DFT results

Compound, Space group, System, Theory, Remark, Result
zincblende GaP, -, "substitutional zirconium impurity at the gallium site, charge -1, spin 1, about Td symmetry, nucleus: P with 4 Ga at 2.35 to 2.36 Å, 9.74 Å from the atom with the most spin, mean of 12 alike", hybrid DFT (HSE06), the isotropic part lacks core polarization, isotropic hfcc a(³¹P) 2.23 MHz; ³¹P dipolar HFC A_dip (A∥ = A_iso + 2A_dip) 0.12 MHz
body-centered cubic Nb, -, "niobium-vacancy-assisted migration of niobium-site magnesium, path: the lowest for long-range travel", RPBE, a rival form or path lies close; the same calculation in PBEsol missed its lab check, "lowest eigenvalue of the saddle-point elastic dipole tensor relative to the orientation-averaged ground state (positive for lattice expansion) -4.0 eV; intermediate principal component of the activation elastic dipole, saddle point minus orientation-averaged ground state (positive if it expands the crystal) 1.6 eV; largest principal value of the saddle-point elastic dipole tensor relative to the orientationally averaged ground-state dipole tensor (positive for lattice expansion) 2.2 eV"
HfSiO4, I41/amd, "Co on Hf's site, net spin 6 μB at charge +1 and 5 μB at charge 0", HISS, the same atoms are lower as another defect; the spin is unsure; this method missed its lab check, E(+/0) - E_VBM 0.93 eV; E_CBM - E(+/0) 7.28 eV
amorphous GeS2, -, "reaction S-S + HCl → S-Cl + H-S of one molecule with one S-S bond, at one 2.05 Å bond picked for a low transition state, with the attacked S bonded to 1 S and 1 Ge, and the leaving S to 1 S and 1 Ge at an angle of 100° to the bond", rev-vdW-DF2 on r²SCAN+rVV10 geometries, the same calculation in r2SCAN+rVV10 missed its lab check on reaction energies; a learned potential made the glass; the attacked bond doesn't fully break, reaction energy relative to the gas-phase molecule and the pristine glass (negative = exothermic) 0.80 eV
"second reaction intermediate of aqueous-phase cleavage of SiH(SiH3)F-SiH3, a silicon cluster model, at the Si-Si bond by the NH2O⁻ anion", -, "3 further explicit waters, etchant at 1 mol/L, associative path; at this point: with the bond broken and a new group on the center", ωB97M-V/SMD//B3LYP-D4, -, Si–Si(leaving group) Wiberg bond index 0.18; partial charge on the central Si from IAO population analysis 1.18 e; intrinsic atomic orbital (IAO) charge of the departing silicon -0.23 e; Si-O WBO (newly formed bond) 0.70
"Si dangling bond with one Ge, one O and one Si neighbour near the interface of HfO2/SiO2 on (001)-oriented Si0.5Ge0.5 strained to Si", -, "0.4 Å into the Si0.5Ge0.5 from interface 4, the lower (001) face of Si0.5Ge0.5 against SiO2, total charge 0, reaction: Si-H + H′2 → Si-H′ + HH′", HISS + transition-state theory with a kT/h prefactor, one path at one site in one model; the same calculation in HSE06 missed its lab check, "decadic logarithm of the forward rate constant in 1/s, corrected for zero-point energy, at 125 °C -18.1; decadic logarithm of the forward rate constant in 1/s, corrected for zero-point energy, at 400 °C -5.2"
α-PbO2-type TiO2 with 1 Pb for Ti and 2 F for O in 16 formula units, -, "lowest arrangement found, stress-free", r²SCAN+rVV10, this method missed its lab check; the rutile cell can't hold a distortion that may lower it; the α-PbO2-type cell is partly reconstructed; these methods wrongly put other TiO2 phases below rutile; the α-PbO2-type cell's phonons weren't tested, energy with the rutile phase taken as zero -36.4 meV per formula unit
amorphous In-Ga-Zn oxide (In:Ga:Zn = 10:1:1), -, "O atom (bonded to 4 In; 3.20 Å from the defect) at interstitial H (charge -1; as H on metal; nearest metals In at 1.8 Å, Zn at 2.2 Å, In at 2.8 Å, In at 3.2 Å and In at 3.2 Å)", DFT (r2SCAN), such values missed their lab check; a learned potential made the glass; usually not the lowest form at this charge; includes a lasting rearrangement of the glass, ¹⁷O NMR quadrupolar coupling parameter C_Q 1.16 MHz; quadrupole asymmetry parameter η 0.07
monoclinic GaAl7N8, #8, "substitutional boron impurity at the aluminum site, an ordered alloy, on the 4b site with 4 N neighbours at a mean 1.89 Å", DD-RSH-CAM, -, highest stable charge state 1 e
o-phase Hf0.5Zr0.5O2(100) on an amorphous SiO2 layer, -, O atom (bonded to 1 Hf at 1.92 Å and 1 Zr at 1.97 Å with an angle of 118°; 2.6 Å from the defect's centre; 0.4 Å into the orthorhombic Hf0.5Zr0.5O2 from the interface) at an O vacancy (charge -2; 3.0 Å into the orthorhombic Hf0.5Zr0.5O2 from the interface) in a stack, r²SCAN ΔSCF on HSE06 geometries, atoms' shifts narrowly missed their lab check; one small model of the interface; the alloy is an ordered stand-in, ΔEB(O 1s) relative to the mean defect-free o-Hf0.5Zr0.5O2 line -1.34 eV
orthorhombic TiSi2, #63, "Au_i migration, axes a < c < b", optB86b-vdW on r²SCAN geometries, not checked against measurements, "migration energy along [100] 1.39 eV; migration energy in the (010) plane 1.39 eV; upper limit on the migration energy for diffusion in all three dimensions 2.47 eV; solution energy at the highest saddle point, relative to bulk Au 5.29 eV"
H:Si0.5Ge0.5(100)-(2×1) with both atoms of every dimer singly H-terminated, -, "N atom (in C6H18N3Ti; bonded to 2 C and Ti; one of 3 alike) of the adsorbed product of the step Si-H* + Ti(NMe2)4 → Si-Ti(NMe2)3* + HNMe2, coverage 0.82 per nm²", PBEsol ΔSCF on r²SCAN+rVV10 geometries, "its lab check passed, but had no case like this; one random arrangement of the alloy; the product may have lower forms", "N 1s core ionization energy (relative to the vacuum level of the surface with no adsorbate, calibrated using one experimental peak) 403.04 eV"
the reaction NH3* → NH2* + H* on Ir(211) precovered with 1.8 CH2CHCH2 per nm², -, 1.09 nm² cell, harmonic transition-state theory on optB88-vdW//rev-vdW-DF2, the same calculation in rev-vdW-DF2 missed its lab check on clean surfaces' barriers, "log10(k1/s⁻¹), forward step, T = 200 °C 4.7; log10(k1/s⁻¹), forward step, T = 300 °C 6.2; log10(k1/s⁻¹), forward step, T = 400 °C 7.2; log10 of the backward rate constant in site⁻¹ s⁻¹ at 300 °C and unit coverages -0.1"
4H-SiC, -, "complex of a substitutional beryllium impurity at the silicon site and the hydrogen interstitial, 4H polytype, charge 0, spin 1/2, on the quasi-cubic site of Si, about C1 symmetry, nucleus: H with 1 C at 1.08 Å, part of the defect, 2.45 Å from the atom with the most spin", PBEsol on HSE06 geometries, -, ¹H isotropic hyperfine coupling constant -0.35 MHz; axial component b of the ¹H hyperfine tensor (with A∥ = a + 2b) 1.37 MHz; local spin population from Voronoi analysis 0.004 electrons
AlH(CH3) adsorbate on the aluminum-terminated (100) face of RuAl already covered by 14.9 additional aluminum atoms per square nanometer, -, 1.07 nm² cell, rev-vdW-DF2, the layer is metastable, shortest Al(adsorbate)–Al(surface) bond length 2.54 Å; minimum adsorbate–surface H–Al distance 1.72 Å; intra-adsorbate Al–C bond length 1.97 Å; intra-adsorbate C–H bond length 1.10 Å; intra-adsorbate Al–H bond length 1.78 Å
N2 adsorbed on the (100) facet of NiAl with Al as the terminating layer, -, -, detailed balance with unit sticking on r²SCAN+rVV10//rev-vdW-DF2, the same calculation in rev-vdW-DF2 missed its lab check on binding energies, log10 of the thermal desorption rate constant k_des in s⁻¹ at 200 °C 5.3; log10 of the thermal desorption rate constant k_des in s⁻¹ at 300 °C 7.3; log10 of the thermal desorption rate constant k_des in s⁻¹ at 400 °C 8.6
β-Si3N4(0001) with 6.0 NH2 and 6.0 NH per nm², -, "band of the skeletal bend at Si bonded to C, N and two O (mixed with the skeletal bend at C bonded to two C and Si; skeletal bend at CH bonded to two C; the 2nd highest in wavenumber of 3 such; one mode per cell) at the reacting site after the step N-H* + SiPh(OMe)3 → N-SiPh(OMe)2* + MeOH, 1.5 nm² cell", rev-vdW-DF2, "not checked against measurements; the product may have lower forms; less sure, as it couples to atoms that were held", IR intensity per cell with the field normal to the surface 17 km/mol
cubic Y2O3, #206, "complex of a substitutional silicon impurity at the yttrium site and an oxygen self-interstitial, charge -1, C1 symmetry, local vibrational mode: the highest of 5 found about its light atoms, mainly a stretch of Si-O", RPBE at r²SCAN's lattice, "its lab check passed, but had no case like this", vibrational frequency in the harmonic approximation 905 1/cm
low-density amorphous InGaZnO4 (5.24 g/cm³), -, "O atom (neighbours Ga at 1.85 Å (which has 4 O), In at 2.06 Å (4 O), In at 2.10 Å (4 O); 2.82 Å from the defect) at an O vacancy with one H 3.7 Å away (charge -1; as H on metal; the missing O was bonded to 1 In and 2 Zn; the metals nearest to the vacant site are In at 1.7 Å, Zn at 1.8 Å, Zn at 1.9 Å, Zn at 2.5 Å and Zn at 3.2 Å)", HSE06 on r²SCAN geometries, "such values missed their lab check; a learned potential made the glass; metals trap two of the electrons, and in HSE06 such forms are almost never as stable as charge +1", ¹⁷O NMR quadrupolar coupling parameter C_Q 4.50 MHz; quadrupole asymmetry parameter η 0.23
zincblende CdTe, #216, "cadmium on the tellurium site, charge +2, atom: Te with 4 Cd at 2.77 to 2.88 Å, 4.7 Å from the defect", PBEsol ΔSCF on r²SCAN geometries, "such values missed their lab check, which had only other elements", Te 3d BE shift vs. pristine crystal 0.53 eV
cubic In2O3, -, "complex of a substitutional magnesium impurity at the indium site and a substitutional nitrogen impurity at the oxygen site, in its lowest form at each charge", hybrid DFT (HSE06), the pair may not be bound; the supercell may bias an open shell's anisotropy; not checked against measurements, "hydrostatic strain-induced shift in formation energy for charge state q = -1 at ΔV/V = -1.5%, with EF at the valence band maximum -12 meV; hydrostatic strain-induced shift in formation energy for charge state q = -1 at ΔV/V = +1.5%, with EF at the valence band maximum 1 meV; formation energy shift for q = -1 at EF = EV under -2% in-plane biaxial strain on (001), energetically preferred orientation -103 meV; formation energy shift for q = -1 at EF = EV under +2% in-plane biaxial strain on (001), energetically preferred orientation -68 meV; strain-induced shift in formation energy for the lowest-energy defect orientation, uniaxial stress along [110], -1% strain, q = -1, EF = E_VBM -17 meV; strain-induced shift in formation energy for the lowest-energy defect orientation, uniaxial stress along [110], +1% strain, q = -1, EF = E_VBM -12 meV"
"fluorinated α-Al2O3(0001), with 10.2 F per nm²", -, "ligand transfer F* + CCl4 → Cl* + CFCl3, which hands Cl to a top Al atom (originally bonded to 2 O and 2 F), 1.37 nm² cell", transition-state theory on ωB97M-V//r²SCAN+rVV10, r2SCAN+rVV10 missed its lab check on barriers; the starting site has a lower form; this method's largest rise lies between other states, "common logarithm of the reaction frequency per free site in s⁻¹ at 150 °C, gas supplied at 1 Torr 0.7; common logarithm of the reaction frequency per free site in s⁻¹ at 250 °C, gas supplied at 1 Torr 0.8; common logarithm of the reaction frequency per free site in s⁻¹ at 350 °C, gas supplied at 1 Torr 1.0; log10 of the rate coefficient in s⁻¹ for crossing the activation barrier from the adsorbed state, 150 °C 7.1; log10 of the rate coefficient in s⁻¹ for crossing the activation barrier from the adsorbed state, 250 °C 8.1; log10 of the rate coefficient in s⁻¹ for crossing the activation barrier from the adsorbed state, 350 °C 8.7"
amorphous oxide of In and Zn in the atomic ratio 5:1, -, "In atom (bonded to 5 O at 2.05 to 2.38 Å), defect-free, quenched sample 7", LAK on r²SCAN geometries, "such values missed their lab check, which had only other elements; a learned potential made the glass", nuclear quadrupole interaction constant C_Q(¹¹⁵In) -206 MHz
hydroxylated (001) surface of monoclinic ZrO2 with 7.5 bridging OH groups per nm², -, "surface Zr atom (bonded to 6 O, and to O of the adsorbate; 1.1 Å below the adsorbate-free surface's top heavy atom) beside the adsorbed product of the step O-HfCl3* + H2O → O-HfCl2(OH)* + HCl (earlier: HfCl4 binds at O-H and loses Cl as HCl), coverage 0.93 per nm²", HSE06 ΔSCF on r²SCAN+rVV10 geometries, "its lab check passed, but had no case like this; the product may have lower forms; less sure for a transition metal in a compound", binding energy offset of the zirconium 3d5/2 photoemission peak from the substrate's own peak 0.27 eV